Computed values

wurtzite AlN, Sc replacing Al neighboring a vacant Al site, charge 0, spin 3/2, about Cs symmetry, nucleus: Al with 4 N at 1.87 to 1.89 Å, 1.87 Å from the atom with the most spin, mean of 2 alike, the higher in isotropic coupling's size of 2 such / PBEsol on HSE06 geometries (remark: the sign means little, as η is near 1) / quadrupole coupling eQVzz/h of ²⁷Al 2.71 MHz
α-Al2O3 (space group R-3c, No. 167), Hf replacing Al neighboring interstitial O, charge 0, spin 1/2, about C1 symmetry, nucleus: Al with 6 O at 1.83 to 2.03 Å, 1.91 Å from the atom with the most spin / PBEsol on HSE06 geometries (remark: this charge is never the stable one) / quadrupole coupling eQVzz/h of ²⁷Al 4.70 MHz / net spin on the atom (in its Voronoi cell) -0.003 electrons
cubic magnesium oxide (MgO) (space group Fm-3m, No. 225), Al replacing Mg neighboring N replacing O, charge +1, spin 1/2, about C2v symmetry, nucleus: Al with 5 O at 1.95 to 1.99 Å and 1 N at 1.98 Å, part of the defect, 1.98 Å from the atom with the most spin / r²SCAN on HSE06 geometries / quadrupole coupling eQVzz/h of ²⁷Al -5.64 MHz / net spin on the atom (in its Voronoi cell) -0.007 electrons